Computed values

According to DFT (r2SCAN), PbLaScO4 (space group I4mm) (+3% uniaxial strain along [001], other dimensions held) has a calculated smallest direct gap of 2.320 eV.
At the HSE06@PBE level, W2Mo2SSe7 (space group Cm) shows a calculated smallest direct gap of 1.678 eV.
According to HSE06@PBE, a nanosheet of germanium monophosphide has a calculated smallest direct gap of 2.511 eV.
According to DFT (PBEsol), Sc2InN3 (space group Immm) has a calculated smallest direct gap of 1.575 eV.
According to DFT (PBEsol), lead(II) titanate (space group Amm2) (constrained to the PbZrO3 lattice) has a calculated smallest direct gap of 2.789 eV.
According to DFT (PBE), 3C-carborundum (space group F-43m) has a calculated smallest direct gap of 4.537 eV. Experimentally, it has a smallest direct gap of 6.0 eV (3C, 298 K).
At the DFT (PBE) level, beta-trigermanium tetranitride (space group P6_3/m) shows a calculated smallest direct gap of 2.011 eV.
At the vdW-DF2 level, YLuO3 (space group R-3c) shows a calculated smallest direct gap of 3.320 eV.
According to HSE06@PBE, a sheet of Sb2S3 (-1.6% uniaxial strain along a shortest lattice vector) has a calculated smallest direct gap of 1.450 eV.
According to DFT (PBEsol), LuScSi2O7 (space group C2) (P = 4 GPa) has a calculated smallest direct gap of 4.890 eV.
At the rev-vdW-DF2 level, InGaSe2 (space group R3m) (+1.5% uniaxial strain along [1-100]) (remark: doubtful: the gap is so narrow that the bands may be crossed or inverted) shows a calculated smallest direct gap of 0.116 eV.
According to PBE0, Ga6PAs5 (space group P3m1) has a calculated smallest direct gap of 2.148 eV.